| compound | case | method | remark | result |
|---|---|---|---|---|
| H-covered Si(110) surface, apart from the reacting sites | reaction SiH3CH3(g) → SiH2CH3* + H* (dissociative adsorption) at two top atoms that surface each other across a trough (bare Si and bare Si), periodic surface cell, 1.25 nm² | r²SCAN+rVV10 | not checked against measurements | pre-reaction adsorption energy, negative when bound -0.25 eV; E_rxn (product vs. separated reactants) -2.40 eV |
| α-quartz SiO2(0001) surface with 9.7 geminal OH groups per nm² | etch step (*O)2SiF2 + PF3(g) → (*O)SiF3 + *OPF2 (PF3 breaking the Si-O back bond), supercell cross-section 1.44 nm² | r²SCAN+rVV10 | not checked against measurements | initial-state adsorption energy Ead (negative for binding) -0.27 eV; energy of reaction (infinitely separated reactants to product) 1.51 eV; reaction energy ΔE at the best site identified (product minus isolated reactants) 1.01 eV |